First-principles data

formula & symmetry & method & hole mass (harmonic mean over directions) [m_e] \\
\hline
PbGeSTe & R3m & revTPSS & 0.144 \\